DFT results

r²SCAN gives a Zn atom (bonded to 4 O; 3.72 Å from the defect) at interstitial H (charge -1; as a hydroxyl; nearest metals In at 2.6 Å, In at 2.7 Å, In at 2.7 Å, Zn at 2.9 Å and Zn at 3.1 Å) in amorphous In-Zn oxide (In:Zn = 1:1) (remark: such values missed their lab check; a learned potential made the glass; metals trap two of the electrons, and in HSE06 such forms are almost never as stable as charge +1; includes a lasting rearrangement of the glass) a nuclear quadrupole coupling constant C_Q of ⁶⁷Zn of 23.6 MHz and an asymmetry parameter of the nuclear quadrupole interaction of 0.10.
GGA-PBEsol gives rutile TiO2 with 4 Te for Ti in 8 formula units (one quasi-random cell, stress-free, space group P1, the ideal rutile cell's axes a ≤ b, single domain at 0 K and fixed strain) (remark: the same calculation in r2SCAN+rVV10 missed its lab check; functionals give different forms of the rutile cell; the cell is polar, so this may be a frozen ferroelectric's response; undoped rutile TiO2 comes out much too soft) a ⟨εs⟩ of 37.1, a static relative permittivity along the a axis of 32.6, a static permittivity in the b direction of 30.1 and a c-axis static dielectric constant of 48.6.